| Compound | Symmetry | System | Method | Substitutional energy [eV] |
|---|---|---|---|---|
| Ag$_3$NO$_3$Se | R3c, no. 161 | substitutional Ge on the Se site, 1 of 4 replaced | r²SCAN | -1.48 |
| ZrWN | P4/nmm, no. 129 | substitutional P on the N site, 1 of 8 replaced | GGA-PBEsol | 1.94 |